DFT results

According to r2SCAN+rVV10, the reaction GeCl4(g) → GeCl3* + Cl* (dissociative adsorption) at two neighbouring rebonded atoms at a step's foot (bare Si and bare Si) on otherwise H-passivated Si(001)-2×1 surface with rebonded SB steps (lateral cell area of 4.73 nm²) has a R(Ge-Si) in the transition-state geometry, new bond of 3.10 angstrom, a R(Cl-Si) in the transition-state geometry, new bond of 3.53 angstrom, a d(Ge–Cl) at the TS (bond cleaved) of 2.15 angstrom and a lower bound on the magnitude of the imaginary frequency at the transition state of 42 cm⁻¹.
According to ωB97M-V/SMD//B3LYP-D4, the first intermediate in the aqueous oxidation of the Ga-As bond of Ga(OH)2(H2O)-AsH2 (a cluster model of GaAs) by Br2 (3 further explicit waters, etchant at 1 mol/L, multistep oxidation; at this point: with the bond whole and no new group other than water on the metal after the oxidant has split) has a Ga-As WBO (bond to leaving group) of 0.57, a partial charge on the central Ga from IAO population analysis of 1.24 e and an IAO charge on the leaving As of 0.53 e.
According to r2SCAN+rVV10, antipolar orthorhombic (Pbca) Hf0.5Zr0.5O2 with Lu on 18.8% of the cation sites and compensating vacancies on 4.69% of the O sites (stress-free, one quasi-random Hf13Zr13Lu6O61 cell) (remark: a more distorted form of the stress-free antipolar phase is lower) has an effective coordination number (ECN) of Lu of 6.5, an average bond length lav of Lu of 2.240 angstrom, an effective coordination number (ECN) of Hf of 6.5, an average bond length lav of Hf of 2.123 angstrom, an effective coordination number (ECN) of Zr of 6.6 and an average bond length lav of Zr of 2.141 angstrom.
At the r2SCAN level, polar orthorhombic (Pca21) ZrO2 with Mg on 3.12% of the cation sites and compensating vacancies on 1.56% of the O sites ((111) film at 0% biaxial strain, one quasi-random Zr31MgO63 cell, uniform polarization reversal with the polar and spacer layers swapping roles) (remark: not checked against measurements) shows a transition-state energy for polarization switching, relative to the initial polar state of 41.0 meV per formula unit, an end-point energy difference of the switching path (final minus initial) at fixed dopant arrangement of 19.0 meV per formula unit and a ½ΔP on switching, c-axis component of 47.6 μC cm⁻².
According to RPBE + Boltzmann transport with electron-phonon scattering, CsCl-type CaPd (Pm-3m) (remark: the same calculation in r2SCAN missed its lab check) has an electron-phonon resistivity ρe-ph at T = 295 K of 7.85 uOhm cm and a carrier mean free path of the electrons at 295 K, as the ρλ product over the electron-phonon resistivity of 21.9 nm.
According to PBEsol, the band of the antisymmetric N-H stretch of weakly hydrogen-bonded NH2 bonded to Hf and Si (one mode per cell) at the reacting site after the step N-HfCl3* + NH3 → N-HfCl2(NH2)* + HCl (earlier: HfCl4 binds at N-H and loses Cl as HCl) on NH2/NH-terminated β-Si3N4(0001) (6.0 NH2 nm⁻², 6.0 NH nm⁻²) (A_cell = 1.5 nm²) (remark: not checked against measurements; the product may have lower forms) has an out-of-plane IR intensity per cell of 11 km/mol.
At the a collision-limit estimate on PBE0-D3(BJ) level, the gas-phase reaction SnCl3(OH) → SnCl3 + OH (remark: not checked against measurements) shows a common logarithm of an upper bound on the high-pressure-limit rate constant in s⁻¹ at 200 °C of -20.1, a common logarithm of an upper bound on the high-pressure-limit rate constant in s⁻¹ at 300 °C of -13.6 and a common logarithm of an upper bound on the high-pressure-limit rate constant in s⁻¹ at 400 °C of -9.1.
At the r2SCAN+rVV10 level, Gd–Ge co-doped polar o-phase Hf0.5Zr0.5O2 (Pca2_1) with Gd on 6.25% and Ge on 3.12% of cation sites, compensated by vacancies on 1.56% of O sites (unstressed, one Zr15Hf14Gd2GeO63 SQS, +P to −P along the lowest unconstrained path located, 32 f.u. switched) (remark: 4f levels left out) shows a volume per cation site at the transition state of 33.97 Å3 and a computed VBM–CBM gap (at the transition state) of 4.1 eV.
At the HSE06 on r2SCAN geometries level, an O atom (bonded to 2 Ga and 1 Zn; 2.72 Å from the defect) at an O vacancy (charge 0; the missing O was bonded to 2 In, 1 Ga and 1 Zn; nearest metals In at 1.8 Å, In at 1.9 Å, Ga at 2.2 Å, Zn at 2.5 Å and Ga at 3.6 Å) in amorphous multicomponent oxide with In, Ga and Zn cations in a mole ratio of 1:3:2 (remark: such values missed their lab check; a learned potential made the glass) shows a ¹⁷O C_Q of -3.45 MHz.
At the r2SCAN+rVV10 level, polar orthorhombic (Pca21) ZrO2 with Ce on 12.5% of the cation sites ((001) film at -2% biaxial strain, one quasi-random Zr28Ce4O64 cell, single domain, axis 1 the long one and 3 along the polarization as counted from fluorite) shows an electronic (clamped-ion) part of the piezoelectric coefficient e33 of 0.69 C/m2, an ionic contribution to the piezoelectric coefficient e33 of -1.77 C/m2 and a frozen-ion elastic constant C33 of 432 GPa.
At the r2SCAN + a Boltzmann size-effect model level, YRu2Si2 (I4/mmm, tetragonal) ((111)-oriented single crystal, current in the (111) plane at 90° to [1-10], completely diffuse boundary scattering at the surfaces) (remark: not checked against measurements; its bulk resistivity comes from a calculation that missed its lab check) shows a resistivity of a 5 nm wide square wire at 295 K of 30.0 uOhm cm, a resistivity of a 10 nm wide square wire at 295 K of 20.5 uOhm cm and a resistivity of a 20 nm wide square wire at 295 K of 15.8 uOhm cm.
At the r2SCAN-D4//ωB97X-D3(BJ) level, the gas-phase ion-pair dissociation e⁻ + SnCl2(CO) → SnCl(CO)⁺ + Cl⁻ + e⁻ (remark: not checked against measurements) shows a thermochemical threshold Eth(0 K) of 7.30 eV.
According to B2GP-PLYP-D3(BJ)//ωB97X-D3(BJ), the gas-phase dissociative electron attachment e⁻ + In(SiH3)2 → In(SiH3) + SiH3⁻ (remark: not checked against measurements) has a thermochemical threshold Eth(0 K) of -0.01 eV.
At the harmonic transition-state theory on RPBE//rev-vdW-DF2 level, the reaction SiF* → F* + Si* on Si-terminated Mo5Si3(110) (remark: the saddle has no imaginary mode on a rigid slab) shows a log₁₀ of the forward rate constant kf (s⁻¹) at 200 °C of -1.0, a log₁₀ of the forward rate constant kf (s⁻¹) at 300 °C of 1.4, a log₁₀ of the forward rate constant kf (s⁻¹) at 400 °C of 3.0 and a log₁₀(k_−1/s⁻¹), reverse step, per site with θ = 1 for each reacting adsorbate, T = 300 °C of 5.4.
At the ωB97M-V//ωB97X-D3(BJ) level, the gas-phase abstraction Ru(dmpd)2 + CH3 → Ru(CH3C(CH2)CHC(CH2)CH2)(dmpd) + CH4 (dmpd: 2,4-dimethylpentadienyl) shows a κ_Eckart (highest TS, 100 °C) of 9.2, a κ_Eckart (highest TS, 200 °C) of 3.6, a κ_Eckart (highest TS, 300 °C) of 2.4 and a κ_Eckart (highest TS, 400 °C) of 1.9.
According to RPBE, interstitial H at the coincidence interface of NiAl(110) with O-terminated α-quartz SiO2(0001) (one solute atom per 1.74 nm², matched at 15:8 surface cells, rotated by 30°, SiO2 strained by 2.9% and 0.8%) (remark: the same calculation in r2SCAN missed its lab check; an idealized interface, with no sites tried inside the SiO2; the partner has distorted; the conductor would break within itself first; the fracture surfaces are metastable; the bare oxygen-rich face may have a lower form) has a change in ideal work of separation per segregant atom, Rice-Wang thermodynamic model, segregant on the NiAl fracture surface (negative if embrittling) of -0.04 eV.